As dangling bond (backed by one As, one Ga and one In) with added F near the interface of Al2O3 on As-terminated In0.5Ga0.5As(001), in the In0.5Ga0.5As layer, 1.3 Å from its lower arsenic-terminated (001) boundary with Al2O3 (interface 2)
functional: HISS
remark: one site in one model; shallow levels aren't counted; a lower structure may be missing; the passivant doesn't stay bonded at the defect; the defect moves or rebonds away from this site
stable defect charge at EF − EV = 0, with EV that of In0.5Ga0.5As: -1 e
q(EF = E_CBM), In0.5Ga0.5As: -2 e

CoSi2 (cobalt disilicide) (Fm-3m), cobalt self-interstitial
functional: r²SCAN + transition-state theory with r²SCAN vibrations
remark: this method missed its lab check on diffusion in compounds; the vibrations may not be converged with the k-points
log10(D_defect / cm² s⁻¹) at 300 °C: -25.0

BHCl2 adsorbed on the Mo(321) surface
functional: rev-vdW-DF2
remark: this method missed its lab check; some starts fell apart, so it may be short-lived
E_ads (negative if bound): -2.51 eV
energy of formation from HCl(g), BH3(g) and H2(g): -4.29 eV

amorphous SiO2 after drying, with exposed, strained Si and a free OH coverage of 1.4 per nm², reaction O-H* + Ru(tmm)(CO)3 → O-Ru(CO)3(tmm·H)* (Ru(tmm)(CO)3 = tricarbonyl(trimethylenemethane)ruthenium) at a full inhibitor layer of aniline (bound by aniline → C6H6N* + H*; 1.4 per nm²), less one molecule per cell,, 1.45 nm² supercell
functional: optB88-vdW//r²SCAN+rVV10
remark: not checked against measurements; one patch of a glass that a learned potential made; the slab has a lower form
ETS relative to the separated reactants: 0.21 eV
activation barrier relative to the adsorbed state: 1.05 eV
ΔE‡ shift of the TS level by the inhibitor (inhibited − uninhibited, best site on each): 0.26 eV
adsorbed-product state energy with respect to the isolated reactants: -1.10 eV

SiMe4 adsorbed on bare α-Al2O3(0001), undissociated, 0.73 molecules/nm²
functional: ωB97M-V//r²SCAN+rVV10
remark: not checked against measurements
adsorption energy E_ads (negative = exothermic): -0.80 eV

the gas-phase ligand exchange TaCl5 + SiH3N(CH3)2 → Ta(N(CH3)2)Cl4 + SiH3Cl
functional: ωB97X-D3(BJ)
ΔS‡(298 K, 1 bar) relative to separated reactants on the singlet surface: -204.0 J/(mol K)
zero-point energy of the singlet transition state relative to the separated reactants: 9.4 kJ mol⁻¹

bare Ru(0001) versus amorphous Al2O3 with 7.2 OH per nm², initial uptake of tetrakis(dimethylamido)titanium with no inhibitor, precursor at 10 Pa
functional: transition-state theory on rev-vdW-DF2//r²SCAN+rVV10 (no better than guessing on published processes)
remark: this method missed its lab check on sticking probabilities; first steps on ideal surfaces, not a film's selectivity; one patch of a glass that a learned potential made; the limits are for a further step that takes 1 s or no time; the slab has a lower form; this approach missed its lab check on selectivity; uptake on Ru(0001) may be too high
lower bound on the orders of magnitude by which uptake is faster on Ru(0001) than on Al2O3 at 250 °C: 0.0
lower bound on the orders of magnitude by which uptake is faster on Ru(0001) than on Al2O3 at 350 °C: 0.0
upper bound of log_10(r_Ru(0001)/r_Al2O3), r = uptake rate, at 250 °C: 1.9
upper bound of log_10(r_Ru(0001)/r_Al2O3), r = uptake rate, at 350 °C: 3.3

an antiparallel bilayer of PtS2 in AbC AcB stacking, sites lettered from the bottom, anions in capitals
functional: rev-vdW-DF2
remark: not checked against measurements
VBM relative to the vacuum level above: -5.966 eV
conduction band edge with respect to the vacuum level above the slab: -4.931 eV

Sr3Ge2N2 (P2_1/m), structure optimized with r2SCAN, axes chosen so that c > a > b
functional: r²SCAN + spin-orbit coupling + Boltzmann transport with a constant mean free path
remark: not checked against measurements
three-axis average of the transverse orbital MR at a field-mean free path product of 100 T nm: 1.2 %
three-axis average of the transverse orbital MR at a field-mean free path product of 1000 T nm: 70 %
longitudinal orbital magnetoresistance Δρ/ρ at Bℓ = 100 T nm, averaged over three axes: 1.0 %
longitudinal orbital magnetoresistance Δρ/ρ at Bℓ = 1000 T nm, averaged over three axes: 53 %

NiSi2 (nickel disilicide) (Fm-3m), free-standing 1.66 nm diameter [100] nanowire, 90 atoms per unit cell, composition Ni30Si60, T = 300 K, transport along the wire axis
functional: RPBE on rescaled r²SCAN geometries
remark: not checked against measurements; the k-mesh may miscount a channel
Sharvin conductance: 9.83 G₀
conductance per unit cross-section in the ballistic limit: 0.339 ×10¹⁵ S/m²
Sharvin conductance per unit area relative to the bulk value: 0.596
σ/σ_bulk (same constant τ): 0.246

vacuum-separated HfO2 (011) slab containing 8 cation planes and constructed from the non-centrosymmetric orthorhombic structure (space group Pca2_1), c-axis polarization, 37 Å² cell, 1 H2O added to each surface, 1 H⁺ relocated from the positively poled to the negatively poled surface
functional: r²SCAN+rVV10
remark: not checked against measurements
cation layer 1 effective coordination number (layers numbered from the +P face): 5.6
cation layer 2 effective coordination number (layers numbered from the +P face): 6.5
cation layer 3 effective coordination number (layers numbered from the +P face): 6.8
cation layer 4 effective coordination number (layers numbered from the +P face): 6.7
cation layer 5 effective coordination number (layers numbered from the +P face): 6.8
cation layer 6 effective coordination number (layers numbered from the +P face): 6.7

amorphous InGaZnO4, O atom (neighbours Ga at 1.86 Å (which has 4 O), Zn at 1.92 Å (4 O), In at 2.15 Å (5 O), Zn at 2.38 Å (5 O)), defect-free, quenched sample 7, 1 eV broadening, energy scale calibrated to ZnO's measured peak
functional: LAK with a full core hole on r²SCAN geometries
remark: such values missed their lab check; a learned potential made the glass
oxygen K-edge XAS onset (0.25 Mb cross-section threshold): 532.32 eV
centroid energy of the O K-edge absorption spectrum between 528 and 548 eV: 538.31 eV
energy position of peak 1 of 3 in the O K-edge X-ray absorption near-edge structure: 535.0 eV
energy position of oxygen K-edge XANES peak 2 of 3: 537.3 eV
photon energy at the 3rd of 3 O K-edge absorption maxima: 540.9 eV